Calculated properties

Within r²SCAN-D4/SMD//B3LYP-D4, Si–N bond cleavage in SiF3-N(CH3)2 (a cluster model of SiCN) by H3PO4 in aqueous solution (3 additional explicit water molecules, 1 M etchant, associative mechanism) (remark: this method missed its lab check; no saddle was found, so a constrained structure stands in for it) is found to have a Gibbs energy of the fourth transition state relative to the separated reactants (Si-N breaks, 25 °C) of -3.0 kJ/mol.

Ga_As near the interface of pseudomorphic In0.5Ga0.5As on InP(001) (9.6 angstroms inside the In0.5Ga0.5As from interface 2, at a site with 2 Ga and 2 In bonds) was studied in HSE06 (remark: one site in one model), where its net spin moment (charge state 0) equals 0.00 μB, its length of the Ga atom's shortest bond, to Ga (charge state 0) equals 2.423 Å and its intrinsic atomic orbital (IAO) charge of the Ga atom (charge state 0) equals -0.17 e.

Within ωB97M-V/SMD//B3LYP-D4, TS3 for Si–O bond cleavage in SiF3-OSi(OH)3 (SiO2 cluster model) by aqueous OH⁻ (4 further explicit waters, etchant at 1 mol/L, associative path; at this point: Si-O forms) is found to have a Si-O Wiberg bond order (bond to the leaving group) of 0.62, an intrinsic atomic orbital charge on the central Si of 1.99 e, an intrinsic atomic orbital charge on the leaving O of -1.04 e and a Si-O Wiberg bond order (forming bond) of 0.05.

A Mo atom (in a molecule with no bond to the surface; bonded to 6 C) of intact adsorbed Mo(CO)6 on amorphous HfO2 bearing 6.7 OH groups per square nanometer (surface coverage 0.84 nm⁻²) was studied in PBEsol ΔSCF on r²SCAN+rVV10 geometries (remark: its lab check passed, but had no case like this; one small patch, and a learned potential made the glass; its calibration, in a metal, may not carry over; less sure for a transition metal in a compound), where its core-level Mo 3d5/2 binding energy (from the vacuum level of the adsorbate-free surface, calibrated to one measured line) equals 233.87 eV.

a shorted capacitor of polar (Pca21) HfO2 (001) between W(110) electrodes (8 cation planes thick, bcc W strained to fit the film, abrupt single-domain model, polarization counted from cubic fluorite, with 1/2 O added and 1/2 H added for each outermost cation at its top interface, polarized toward the top interface) was studied in r²SCAN+rVV10 (remark: not checked against measurements), where its shift of the top interface's electron barrier from the stoichiometric interface's equals -0.29 eV.

Within r²SCAN+rVV10, the band of the Si-N stretch of NH2 bonded to Hf and Si (mixed with the motion of the slab's own bonds; 5 modes per cell) at the reacting site before the step N-HfCl3* + NH3 → N-HfCl2(NH2)* + HCl (earlier: HfCl4 binds at N-H and loses Cl as HCl) on β-Si3N4(0001) (NH2: 6.0 nm⁻², NH: 6.0 nm⁻²) (A_cell = 1.5 nm²) is found to have a mean length of the stretching bonds of 1.758 Å, a Cartesian force constant between the bond's two atoms (along the bond) of 16.4 eV/Å² and a share of the named motion in the band of 52 %.

Within HSE06 ΔSCF on r²SCAN geometries, an O atom (neighbours Ga at 1.83 Å (which has 4 O), Ga at 1.83 Å (4 O), Zn at 1.92 Å (4 O)) in a-In–Ga–Zn–O with cation ratio In:Ga:Zn = 1:3:2 (defect-free, melt-quenched sample 8) (remark: not checked against measurements; a learned potential made the glass) is found to have a core-level O 1s binding-energy shift (relative to its element's mean in the defect-free film) of 0.17 eV.

The reaction AlMe3 → AlMe2* + Me* (dissociative adsorption) on bare InAs(110) (1.57 nm² cell) was studied in ωB97M-V//r²SCAN+rVV10 (remark: r2SCAN+rVV10 missed its lab check on barriers), where its activation barrier (from the adsorbed state) equals 0.43 eV, its transition-state energy (relative to the separated reactants) equals -0.79 eV and its reverse barrier equals 0.38 eV.

The reaction Si-O + NH3 → Si-NH2 + H-O of one molecule with one Si-O bond in densified a-SiO2 (for one 1.63 Å Si–O bond selected for low product energy, attacked Si coordinated by 4 O, leaving O by 2 Si, Si–O–Si angle 138°) was studied in r²SCAN+rVV10 (remark: the glass is a bond-switching model), where its zero-point correction to the transition-state energy (relative to the free gas and the empty glass) equals 0.13 eV.

Within HISS, the Ti vacancy in anatase titania (spin state with total moment 1 μB for defect charge -1 and 0 μB for defect charge -2, metastable form of the defect at charge -1) (remark: one charge is never the lowest (negative U); the host also self-traps holes; such values missed their lab check) is found to have a vertical emission energy if radiative (hole capture at charge -2) of 0.49 eV.

The reaction Zr(CH3)2* + F* + CH4(g) → Zr(CH3)3* + HF(g) at a top Zr atom (originally bonded to 6 F; already out on the surface, 6.4 Å from its lattice site) on fluorinated monoclinic ZrO2(-111), with 18.0 F per nm² (in a rebuilt form of the surface, 1.33 nm² cell) was studied in ωB97M-V//r²SCAN+rVV10 (remark: not checked against measurements; includes a rearrangement of the surface; the last uptake includes an O atom's return to its site; the surface has many rebuilt forms, and lower ones may exist; the surface is metastable, as it has a lower form), where its reaction energy of the ligand's uptake equals 2.42 eV.

Within transition-state theory on RPBE//r²SCAN+rVV10, the etch step (*C)SiH3 + *Si-H → *C-*Si + SiH4(g), where the two that stay were already bonded before the step (SiH4 leaving, with a neighbour's H; once the site has reacted with 2 H2) on 4H-SiC(0001):H (1 H per top Si) (0.98 nm² slab model) (remark: r2SCAN+rVV10 missed its lab check on barriers; on the hexagonally stacked one of this polytype's two terraces) is found to have a log10 of the rate constant of crossing the barrier in s⁻¹ (25 °C) of -1.9, a log10 of the rate constant of crossing the barrier in s⁻¹ (250 °C) of 4.8 and a log10 of the rate constant of crossing the barrier in s⁻¹ (600 °C) of 8.3.